Computed values

Crystal & Symmetry & Theory & Result \\
\hline
tetragonal Rh$_{4}$Mg$_{2}$La$_{2}$B & I4/mmm & r²SCAN & ε$_{2}$^inter(0.5 eV) 46; ε$_{2}$^inter(0.75 eV) 34; ε$_{2}$^inter(1 eV) 25; ε$_{2}$^inter(1.25 eV) 22; ε$_{2}$^inter(1.5 eV) 19; ε$_{2}$^inter(2 eV) 21 \\
orthorhombic Cu$_{2}$PdNb & Pmmn & r²SCAN & ε$_{2}$^inter(0.5 eV) 37; ε$_{2}$^inter(0.75 eV) 27; ε$_{2}$^inter(1 eV) 30; ε$_{2}$^inter(1.25 eV) 34; ε$_{2}$^inter(1.5 eV) 34; ε$_{2}$^inter(2 eV) 26 \\
Y4Cu2AuSb8 & I-42m & r²SCAN & ε$_{2}$^inter(0.5 eV) 29; ε$_{2}$^inter(0.75 eV) 25; ε$_{2}$^inter(1 eV) 21; ε$_{2}$^inter(1.25 eV) 15; ε$_{2}$^inter(1.5 eV) 13; ε$_{2}$^inter(2 eV) 15 \\
orthorhombic Bi$_{2}$GaCa$_{2}$ & Cmc2$_{1}$ & r²SCAN+rVV10 & ε$_{2}$^inter(3 eV) 20; ε$_{2}$^inter(5 eV) 6.4 \\
tetragonal CuPd$_{5}$As & P4/mmm & r²SCAN & ε$_{2}$^inter(0.5 eV) 42; ε$_{2}$^inter(0.75 eV) 37; ε$_{2}$^inter(1 eV) 40; ε$_{2}$^inter(1.25 eV) 35; ε$_{2}$^inter(1.5 eV) 23; ε$_{2}$^inter(2 eV) 16 \\
orthorhombic Au$_{10}$Cu$_{2}$La & Fmmm & r²SCAN & ε$_{2}$^inter(0.5 eV) 109; ε$_{2}$^inter(0.75 eV) 77; ε$_{2}$^inter(1 eV) 49; ε$_{2}$^inter(1.25 eV) 31; ε$_{2}$^inter(1.5 eV) 21; ε$_{2}$^inter(2 eV) 13 \\
cubic IrZrMgSc & F$\bar{4}$3m & r²SCAN & ε$_{2}$^inter(3 eV) 18; ε$_{2}$^inter(5 eV) 10 \\
tetragonal CuSrSb & I4$_{1}$md & r²SCAN+rVV10 & ε$_{2}$^inter(0.5 eV) 0.17; ε$_{2}$^inter(0.75 eV) 0.66; ε$_{2}$^inter(1 eV) 0.95; ε$_{2}$^inter(1.25 eV) 2.3; ε$_{2}$^inter(1.5 eV) 8.1; ε$_{2}$^inter(2 eV) 19 \\
Mo3Mn & Pm-3n & r²SCAN & ε$_{2}$^inter(0.5 eV) 142; ε$_{2}$^inter(0.75 eV) 96; ε$_{2}$^inter(1 eV) 78; ε$_{2}$^inter(1.25 eV) 63; ε$_{2}$^inter(1.5 eV) 50; ε$_{2}$^inter(2 eV) 36 \\
Ca5Pd6Sn6 & Im-3m & r²SCAN & ε$_{2}$^inter(3 eV) 12; ε$_{2}$^inter(5 eV) 5.8 \\
tetragonal Sn$_{2}$Ag$_{2}$Y & I4/mmm & r²SCAN & ε$_{2}$^inter(0.5 eV) 29; ε$_{2}$^inter(0.75 eV) 43; ε$_{2}$^inter(1 eV) 40; ε$_{2}$^inter(1.25 eV) 28; ε$_{2}$^inter(1.5 eV) 22; ε$_{2}$^inter(2 eV) 17 \\
orthorhombic In$_{8}$Ag$_{3}$Sr$_{3}$ & Immm & r²SCAN & ε$_{2}$^inter(0.5 eV) 32; ε$_{2}$^inter(0.75 eV) 40; ε$_{2}$^inter(1 eV) 48; ε$_{2}$^inter(1.25 eV) 34; ε$_{2}$^inter(1.5 eV) 31; ε$_{2}$^inter(2 eV) 26 \\